DFT results

1. Sc₃NbP₄ in P6₃/mmc, hexagonal: DFT-PBEsol shear modulus 76 GPa, Young's modulus 189 GPa
2. Ca2FePdH6 in P4/mmm: DFT-r2SCAN computed band gap 0.0 eV
3. Ti₂V₄C₅ in C2/m, monoclinic: DFT-r2SCAN bulk modulus 239 GPa
4. CsTl₃Sn₄S₆ (110) in P2₁, monoclinic: DFT-r2SCAN surface energy 0.2 J/m2